DFT results

Formula & Functional & Remark & Result \\
\hline
Ta$_2$Se$_3$(10$\bar{1}$) grown on ferroelectric orthorhombic hafnium oxide (100), lattice match 2 & r²SCAN+rVV10 & this method failed a lab check: work of separation & work of separation per unit area 0.367 J/m² \\
indium monoselenide (0001) [P6$_3$/mmc] grown on hexagonal molybdenum disulfide (0001) & r²SCAN+rVV10 & - & work of separation per unit area 0.244 J/m²; shortest distance across the interface 3.47 Å; dipole potential step across the interface 0.0311 eV \\
gallium antimonide (110) grown on cubic copper(I) iodide (110) & r²SCAN+rVV10 & - & work of separation per unit area 0.820 J/m²; shortest distance across the interface 2.48 Å; dipole potential step across the interface 0.0266 eV \\
platinum(111) bonded to brookite-structured titanium dioxide (110) & r²SCAN+rVV10 & this method failed a lab check: a work of adhesion's change between two substrates & interface separation energy 0.820 J/m²; work of adhesion (capped at twice the metal surface energy) 0.817 J/m²; angle of contact 128 deg \\
Pnma BaI2(101) on Fm-3m CsF(110) & r²SCAN+rVV10 & - & work of separation per unit area 0.522 J/m²; shortest distance across the interface 2.39 Å; dipole potential step across the interface 1.82 eV \\
cuprous oxide (111) grown on barium calcium tungstate (101) & r²SCAN+rVV10 & - & work of separation per unit area 1.36 J/m²; shortest distance across the interface 1.85 Å; dipole potential step across the interface 2.65 eV \\
R-3m RbErO2(0001) on Fd-3m ZnAl2S4(111) & r²SCAN+rVV10 & - & work of separation per unit area 1.71 J/m²; shortest distance across the interface 1.80 Å; dipole potential step across the interface -5.10 eV \\
Bi$_2$Te$_2$Se(0001) grown on IGZO(11$\bar{2}$0) & r²SCAN+rVV10 & - & work of separation per unit area 0.426 J/m²; shortest distance across the interface 3.02 Å; dipole potential step across the interface -0.612 eV \\